amorphous InGaZnO4 (a-InGaZnO4), O atom (bonded to 2 In, 1 Ga and 1 Zn; 2.99 Å from the defect) at interstitial H (charge +1; as a hydroxyl; nearest metals Ga at 2.4 Å, Ga at 2.5 Å, Zn at 2.7 Å, Ga at 3.0 Å and Ga at 3.1 Å) | DFT-r2SCAN (remark: such values missed their lab check; a learned potential made the glass) | nuclear quadrupole coupling constant C_Q of ¹⁷O: -3.44 MHz | quadrupole asymmetry parameter η: 0.37